First-principles data

compound, case, method, remark, result
amorphous Ga-Zn oxide (Ga:Zn = 1:5), "Zn atom (bonded to 5 O; to 4 O without the defect; 2.64 Å from the defect) at interstitial H (charge -1; as a hydroxyl; nearest metals Zn at 2.3 Å, Zn at 2.4 Å, Zn at 2.6 Å, Ga at 2.6 Å and Zn at 2.6 Å)", HSE06 on r2SCAN geometries, "such values missed their lab check; a learned potential made the glass; metals trap two of the electrons, and in HSE06 such forms are almost never as stable as charge +1; includes a lasting rearrangement of the glass", quadrupole coupling C_Q of ⁶⁷Zn 17.3 MHz
"amorphous mixed oxide of indium, gallium and zinc in the atomic proportions 10:1:1", "O atom (bonded to 4 In; 2.66 Å from the defect) (the lower in coupling of 2 such) at an O vacancy with one H 3.1 Å away (charge -1; as H on metal; the missing O was bonded to 4 In; the metals nearest to the vacant site are In at 1.7 Å, In at 1.9 Å, In at 2.2 Å, In at 3.1 Å and In at 3.7 Å)", r2SCAN, "such values missed their lab check; a learned potential made the glass; it may ionize in a larger cell; metals trap two of the electrons, and in HSE06 such forms are almost never as stable as charge +1; the sign means little, as η is near 1", quadrupole coupling C_Q of ¹⁷O 1.87 MHz; field-gradient asymmetry η 0.96
alpha-Al2O3, "substitutional Hg on the Al site, overall spin moment 2 μB when the defect charge is +1, 1 μB when it is 0", r2SCAN, this method missed its lab check, transition level above valence band (+1/0) 1.04 eV; transition level below conduction band (+1/0) 6.11 eV
an uncharged 180° domain wall in an SnS-type monolayer of GeSe, "at +4% strain along the armchair axis with the other axis held, started on a row with an upper metal, two walls per 6 cells", PBEsol, "not checked against measurements; the wall may be at a saddle, and functionals differ widely", wall energy (negative if stripes are preferred) 58.74 meV/Å; peak polar displacement between the walls as a share of the uniform layer's 0.86